Crystal & Space group & Case & Method & Remark & Change in the rigid work of separation per Cr atom (from the pure crystal's) [eV] & Peak traction (in rigid separation, estimated at r2SCAN's peak opening) [GPa] & Relative change in the peak traction (from the pure crystal's, estimated at r2SCAN's peak opening) [%] \\
\hline
molybdenum disilicide & I4/mmm, No. 139 & cleavage fracture on a (001) plane decorated with Cr_Mo substitutional defects, C11b, Cr areal density 2.44 atoms/nm², i.e. 1 per 4 primitive cells of the cleavage plane, no net charge, cleavage between layers separated by 1.33 Å, symmetric Si termination & RPBE on rescaled r²SCAN geometries & not checked against measurements & -0.10 & 31.7 & -1.4 \\